Computed values

Compound  Case  Method  Remark  Shortest bond length O-Hf [Å]  Longest bond length O-Hf [Å]  Bond length O-Ta (to the adsorbate) [Å]
pristine (001) facet of m-HfO2  surface O atom (bonded to 2 Hf, and to Ta of the adsorbate; 0.1 Å above the adsorbate-free surface's top heavy atom) beside reacted Ta(NMe2)5 (split into C8H24N4Ta (on Hf and O) and C2H6N (on Hf)), θ = 0.95 nm⁻²  r2SCAN+rVV10  the surface is metastable, as it has a lower form; includes a rearrangement of the slab; other products may be lower  2.05  2.26  2.04